{"compound": "gas-phase dissociation IrCp(vtms)(CO)⁺ → Ir(vtms)(CO)⁺ (rearranged) + Cp", "system": "vtms: vinyltrimethylsilane", "method": "ωB97M-V//ωB97X-D3(BJ)", "remark": "not checked against measurements", "dissociation energy (T = 0 K) [eV]": 3.89}
{"compound": "the gas-phase dissociation Co(CF3)(CO)4⁺ → Co(CO)4⁺ + CF3", "method": "ωB97M-V//ωB97X-D3(BJ)", "remark": "not checked against measurements; the double hybrid and the other functionals disagree; a ground state's spin is unsure", "dissociation energy (T = 0 K) [eV]": 1.31}
{"compound": "gas-phase dissociation Mg(EtCp)(NH2)⁻ → Mg(NH2) + EtCp⁻", "method": "ωB97M-V//ωB97X-D3(BJ)", "remark": "not checked against measurements; the ion is at best metastable", "dissociation energy (T = 0 K) [eV]": 1.76}
{"compound": "the gas-phase dissociation InF3(CO)⁻ (in loosely held pieces) → InF2(CO) + F⁻", "method": "ωB97M-V//ωB97X-D3(BJ)", "remark": "not checked against measurements", "dissociation energy (T = 0 K) [eV]": 3.40}